DFT results

Compound, System, Theory, Remark, Dissociation energy ΔE_diss (intact molecule → two hydroxyls) [eV]
water molecule taken up intact or as two OH groups by a loosely packed amorphous InGaZnO₄ network of density 5.53 g/cm³, "at a site beside a void where it rests at charge 0 as two hydroxyls, with O bonded to Zn at 1.96 Å, Zn at 2.00 Å, Zn at 2.02 Å, and O bonded to Zn at 2.00 Å, In at 2.11 Å", HSE06, "a learned potential made the glass; not checked against measurements, and a related check on crystals missed; one site in one model; includes a lasting rearrangement of the glass", -1.16
single water molecule incorporated molecularly or as two hydroxyl groups in amorphous indium gallium zinc oxide (In:Ga:Zn = 1:2:1), "at a site beside a void where it rests at charge 0 as two hydroxyls, with O bonded to Ga at 1.96 Å, Ga at 1.98 Å, and O bonded to In at 2.22 Å, In at 2.27 Å, In at 2.28 Å", HSE06 (relaxed in HSE06), "a learned potential made the glass; not checked against measurements, and a related check on crystals missed; one site in one model; includes a lasting rearrangement of the glass", -0.76